DFT results

| Formula | Symmetry | Case | Functional | Defect formation energy [eV] |
|---|---|---|---|---|
| Sn<sub>5</sub>Nb | No. 51 | neutral antisite Nb on the Sn sublattice (10-fold site), 24-atom supercell, Sn-rich conditions | PBEsol | 0.6 |